Simulation summary

* Sc₂Se₃ (scandium(III) selenide), free-standing 2D crystal: HSE06+D3 electron affinity (EA) 4.63 eV
* SiS₂ (silicon disulfide), free-standing 2D crystal, two layers, parallel, S over S: LDA electron affinity (EA) 5.32 eV
* BSe (boron monoselenide), free-standing 2D crystal: N12-SX electron affinity (EA) 2.43 eV
* GaSe, sheet, two layers, turned 180°, Se over a deeper Se: r2SCAN+D4 electron affinity (EA) 3.77 eV
* VSe2H, sheet, two layers, parallel, Se over V: HSE06+D3 electron affinity (EA) 4.08 eV
* SiP, sheet, two layers, turned 180°, P over a hollow: r2SCAN+D3(BJ) electron affinity (EA) 4.54 eV
* ZrSeHI, sheet: vdW-DF-cx (remark: doubtful) electron affinity (EA) 2.67 eV
* CaMgSbI, free-standing 2D crystal, two layers, parallel, I over Sb: LDA electron affinity (EA) 3.96 eV
* ordered InSe₀.₅S₀.₅, free-standing 2D crystal, two layers, turned 180°, S over Se: r2SCAN+D3(BJ) (remark: doubtful) electron affinity (EA) 4.27 eV
* Ga2TeSe, sheet: r2SCAN+D3(BJ) (remark: doubtful) electron affinity (EA) 3.61 eV
* PbAt₂, free-standing 2D crystal, two layers, parallel, At over Pb: HSE06 electron affinity (EA) 3.76 eV
* CaTlSCl, free-standing 2D crystal: LDA (remark: doubtful) electron affinity (EA) 4.40 eV
* Ca₂In₂S₅, free-standing 2D crystal, two layers, parallel, S over a deeper S: HSE06+D3 electron affinity (EA) 4.45 eV
* Po₃Bi₂, free-standing 2D crystal: HSE06+D3 electron affinity (EA) 4.36 eV
* InGaSe2, sheet, two layers, turned 180°, Se over a hollow: SCAN (remark: doubtful) electron affinity (EA) 4.18 eV
* SnAt₂, free-standing 2D crystal, two layers, turned 180°, At over Sn: r²SCAN electron affinity (EA) 3.80 eV